{"compound": "wurtzite HgS", "system": "at the lattice parameters of CdS", "method": "PBEsol", "computed band gap [eV]": 0.00, "measured": "unstrained HgS (α (cinnabar, hexagonal), P3121): band gap = 2.0 eV"}